Calculated properties

[WC] W3SeO12 in Pmm2 (remark: doubtful: it includes the strain energy of another functional's geometry): heat of formation = -1.6 eV/atom
[LDA] Cd3 S1 Se1 Te1 in P3m1, #156: heat of formation = -0.5 eV/atom